Computed values

## Tb2PbTe (R-3m)
r2SCAN results
ΔHf: -1.21 eV atom⁻¹

## SbN (P3m1)
r²SCAN+rVV10 results
ΔHf: 0.59 eV atom⁻¹